DFT results

[r2SCAN + SOC] Rb2KPaSe4 (No. 10): energy separation of the spin-split valence bands = 0.00 meV, spin-splitting parameter α of the valence band = 0.00 eV Å, spin-orbit-induced spin splitting in the conduction band = 0.00 meV, CB spin-splitting coefficient α = 0.00 eV Å